DFT results

atomic Si adsorbed on Si-terminated NiSi2(111) | rev-vdW-DF2 | nearest-neighbour Si_ads–Ni_surf distance 2.48 Å | shortest adsorbate-surface Si-Si bond length 2.50 Å